Task: estimate the a dielectric-dependent hybrid + SOC result for BiIn0.5Sc0.5O3/Ca0.5Sr0.5ZrO3, pseudomorphic on BiScO3(001) (remark: this method failed a lab check: barrier for electrons).
Answer: electron barrier from the first layer into the second 1.114 eV